First-principles data

When monoclinic Br1 F1 Sn1 (C2/m) is calculated with DD-PBE0, the calculated energy gap is 3.4 eV.
We ran r²SCAN+SOC on SrPt2Cu3 (P6/mmm) and found that its density of states within about 0.2 eV of the Fermi energy is 0.398 states/eV per atom.
When YNbO4 (P2/c) (+1.2% uniaxial strain along [100]) is calculated with r²SCAN, the wavenumber of the lowest-lying optical phonon at the Brillouin zone centre (negative if imaginary) is 141.1 cm⁻¹.
When rhombohedral Ge2 Mo1 O6 Si1 (R3) is calculated with r²SCAN (remark: doubtful: it includes the strain energy of another functional's geometry), the formation enthalpy is -1.8 eV per atom.
We ran HISS on cubic Sc1 W4 Zr1 (F-43m) and found that its calculated energy gap is 0.0 eV.
We ran GGA-PBEsol on TaNb2V2 (Cm) and found that its longitudinal sound speed in the polycrystalline material is 4.838 km/s, its speed of sound (shear waves, polycrystal) is 1.781 km/s and its elastic-constant Debye temperature TD is 239.9 K.
We ran SG4 on YAgNi (Imma) and found that its density of states within about 0.2 eV of the Fermi energy is 0.657 states/eV per atom.
When orthorhombic O8 Pb1 Si1 Sn2 (Imm2) (using the Sn2GeSiO8 cell parameters) is calculated with evGW0@r²SCAN, the calculated energy gap is 3.4 eV.
We ran r²SCAN+D3(BJ) on tetragonal Ag4 O3 (I41/amd) and found that its formation enthalpy is -0.1 eV per atom.
When orthorhombic As1 Ga1 In1 N1 (Pmn21) is calculated with HSE06, the wavenumber of the lowest-lying optical phonon at the Brillouin zone centre (negative if imaginary) is 76.00 cm⁻¹.
When tetragonal Ba1 S4 Sr3 (P4/mmm) is calculated with PET-OMat-S (machine-learned potential), the G_VRH is 29.42 GPa, the E_Hill is 72.68 GPa, the c11 is 82.84 GPa, the c12 is 36.47 GPa, the c13 is 17.93 GPa and the c33 is 101.3 GPa.
When NaLiTa2S4 (P-3m1) (-1.5% biaxial strain in the (0001) plane, other dimensions held) is calculated with HSE06, the wavenumber of the lowest-lying optical phonon at the Brillouin zone centre (negative if imaginary) is 47.19 cm⁻¹.
We ran GGA-PBEsol on tetragonal Co1 Ru1 Sc1 Zr1 (P4mm) ((100) biaxial strain, ε = +1.2%) (remark: without LO-TO splitting) and found that its ω_max(Γ) is 297 cm⁻¹.
In the lab, unstrained SiC (α, P63mc) shows a band gap of 3.0 eV (300 K). We ran DD-r²SCANH on 10H-silicon carbide (P3m1) ((10-10) biaxial strain, ε = -0.5%) and found that its calculated energy gap is 3.2 eV.
When orthorhombic Au1 La1 Se2 (Pnnm) ((010) biaxial strain, ε = -4.5%) is calculated with r²SCAN+SOC, the calculated energy gap is 1.4 eV.
We ran r²SCAN on monoclinic Al1 Li2 (C2/m) and found that its V/N is 17 Å³ per atom.